Simulation summary

| formula | functional | Re-F distance (reacting bond in the first reactant) [Å] | Re-F Mayer bond order (reacting bond in the first reactant) | Hirshfeld charge on the Re in the first reactant [e] | H-Si distance (reacting bond in the second reactant) [Å] | H-Si Mayer bond order (reacting bond in the second reactant) |
|---|---|---|---|---|---|---|
| gas-phase silylation reaction ReF6 + SiHCl3 → Re(SiCl3)F5 + HF | ωB97X-D3(BJ) | 1.82 | 1.07 | 0.92 | 1.47 | 0.94 |